First-principles data

At the DFT (PBEsol) level, B3 Si2 Ti5 (space group C2/m, #12) shows a calculated band gap of 0.0 eV.
At the HSE06 hybrid DFT level, Cu1 Mo7 N8 (space group P3m1, #156) (two widely spaced dopants) shows a density of states within about 0.4 eV of the Fermi level of 0.315 states/eV per atom.
According to r2SCAN+SOC, the In3 Pd7 (010) surface (space group C2/m, #12) (8.2 Å thick) has a density of states within about 0.2 eV of the Fermi level of 0.394 states/eV per atom.
At the DFT-LDA level, an arsenic substitutional on sulfur (site 1 of 2) in Cd1 Cu2 S3 Se1 Si1 (space group Cm, #8) (1/12 substitution) (remark: doubtful: it includes the strain energy of another functional's geometry) shows a substitution energy of 1.9 eV.
According to DFT-LDA, a neutral gallium-site vacancy (site 6 of 6) in Ga6 S1 Se5 (space group P3m1, #156) (36-atom supercell, referenced to the pure elements) (remark: doubtful: it includes the strain energy of another functional's geometry) has a formation energy of 2.7 eV.
At the r2SCAN+SOC level, an antimony substitutional on silicon (site 2 of 3) in Ca2 Pd1 Pt3 Si4 (space group C222, #21) (1/12 substitution) shows a density of states within about 0.4 eV of the Fermi level of 0.408 states/eV per atom.
According to r2SCAN meta-GGA, a neutral N vacancy (site 3 of 3) in Ta4WC2N3 (space group P3m1) (40-atom cell) has a density of states within about 0.4 eV of the Fermi level of 0.346 states/eV per atom.
According to DFT (PBEsol), Al4 Co5 Ti1 (space group P4/mmm, #123) has a density of states within about 0.4 eV of the Fermi level of 0.599 states/eV per atom, a spin polarisation near the Fermi level of 3.15 % and a largest spin moment on one atom of 0.198 μB.